Simulation summary

r2SCAN gives an O atom (neighbours Ga at 1.86 Å (which has 4 O), Zn at 1.91 Å (4 O), Zn at 1.97 Å (4 O); 2.43 Å from the defect) at interstitial H (charge 0; as H on metal; nearest metals Zn at 1.8 Å, Zn at 2.7 Å, Ga at 3.0 Å, Ga at 3.3 Å and Ga at 3.3 Å) in am-InGaZnO₄ (remark: a learned potential made the glass; this form is never the stable one in HSE06) an isotropic ¹⁷O hyperfine coupling of -53.9 MHz, a principal ¹⁷O hyperfine value (smallest in size) of -34.9 MHz, a principal ¹⁷O hyperfine value (middle in size) of -35.5 MHz and a principal ¹⁷O hyperfine value (largest in size) of -91.3 MHz.
HSE06 on r2SCAN geometries gives an O atom (neighbours Ga at 1.86 Å (which has 4 O), Ga at 1.93 Å (3 O), Zn at 1.93 Å (4 O); 2.73 Å from the defect) at an O vacancy (charge +1; the missing O was bonded to 2 Ga and 1 Zn; nearest metals Ga at 1.7 Å, Zn at 2.6 Å, Zn at 3.1 Å, Ga at 3.2 Å and Zn at 3.5 Å) in non-crystalline In–Ga–Zn oxide with [In]:[Ga]:[Zn] = 1:3:6 (remark: not checked against measurements; a learned potential made the glass; this form is never the stable one in HSE06) an isotropic ¹⁷O hyperfine coupling of -85.0 MHz, a principal ¹⁷O hyperfine value (smallest in size) of -77.0 MHz, a principal ¹⁷O hyperfine value (middle in size) of -77.0 MHz and a principal ¹⁷O hyperfine value (largest in size) of -101 MHz.
LAK on r2SCAN geometries predicts that an O atom (neighbours Ga at 1.87 Å (which has 3 O), Zn at 2.01 Å (4 O), Zn at 2.01 Å (4 O), In at 2.14 Å (6 O); 2.82 Å from the defect) at an O vacancy (charge +1; the missing O was bonded to 2 Ga and 1 Zn; nearest metals Ga at 1.5 Å, Ga at 1.8 Å, Zn at 2.0 Å, In at 3.2 Å and Zn at 3.2 Å) in non-crystalline In–Ga–Zn oxide with [In]:[Ga]:[Zn] = 1:1:2 (remark: not checked against measurements; a learned potential made the glass; the structure isn't a minimum in HSE06; this form is never the stable one in HSE06) has an isotropic ¹⁷O hyperfine coupling of -37.5 MHz, a principal ¹⁷O hyperfine value (smallest in size) of -25.0 MHz, a principal ¹⁷O hyperfine value (middle in size) of -25.2 MHz and a principal ¹⁷O hyperfine value (largest in size) of -62.4 MHz.
LAK on r2SCAN geometries predicts that an O atom (neighbours Ga at 1.93 Å (which has 4 O), Ga at 2.17 Å (6 O), In at 2.19 Å (6 O), In at 2.36 Å (6 O); 2.62 Å from the defect) at an O vacancy holding two H (charge +1; as H2; the missing O was bonded to 3 Ga; nearest metals Ga at 2.2 Å, Ga at 2.2 Å, Ga at 2.5 Å, In at 3.5 Å and Ga at 3.7 Å) in amorphous In-Ga oxide (In:Ga = 1:5) (remark: not checked against measurements; a learned potential made the glass; it may ionize in a larger cell; this form is never the stable one in HSE06) has an isotropic ¹⁷O hyperfine coupling of -46.9 MHz, a principal ¹⁷O hyperfine value (smallest in size) of -38.8 MHz, a principal ¹⁷O hyperfine value (middle in size) of -38.8 MHz and a principal ¹⁷O hyperfine value (largest in size) of -63.1 MHz.